Calculated properties

Ga2Al4NAs5 (P3m1) | DFT-PBEsol | E_form -0.30 eV/atom
HfNb3WC5 (R3m) | PET-MAD-S 1.6 (machine-learned potential) | E_form -0.62 eV/atom
Cd5HgS5Se (P31m) | PBEsol+D3(BJ) (remark: doubtful: it includes the strain energy of another functional's geometry) | E_form -0.56 eV/atom
KLaZr2O6 (P4/mmm) | DFT-PBE | E_form -3.21 eV/atom
CoNi2Al6 (P-3m1) | DFT-PBE | E_form -0.40 eV/atom
AuPdGa2 (Fm-3m) | MACE-MPA-0 (machine-learned potential) | E_form -0.29 eV/atom
MgGeO2 (P4/nmm) | rev-vdW-DF2 | E_form -1.81 eV/atom
CaAgAs (P6_3/mmc) | DFT (LDA) (remark: doubtful: it includes the strain energy of another functional's geometry) | E_form -0.78 eV/atom